Computed values

Crystal	Space group	Functional	Result
CoPd4Cu	P4/mmm	r2SCAN meta-GGA	average QTAIM charge of Co 0.50 e; average QTAIM charge of Pd -0.19 e; average QTAIM charge of Cu 0.26 e
hexagonal Y$_{3}$RhGa$_{3}$Ge$_{2}$	P$\bar{6}$2m	r2SCAN meta-GGA	average QTAIM charge of Y 1.61 e; average QTAIM charge of Rh -1.33 e; average QTAIM charge of Ga -0.12 e; average QTAIM charge of Ge -1.57 e
rhombohedral La$_{8}$As$_{3}$Te$_{4}$S	R$\bar{3}$m	r2SCAN+rVV10	average QTAIM charge of La 1.57 e; average QTAIM charge of As -1.84 e; average QTAIM charge of Te -1.36 e; average QTAIM charge of S -1.57 e
orthorhombic Ni$_{3}$(AsO$_{4}$)$_{2}$	-	r2SCAN+U	average QTAIM charge of Ni 1.40 e; average QTAIM charge of As 2.81 e; average QTAIM charge of O -1.23 e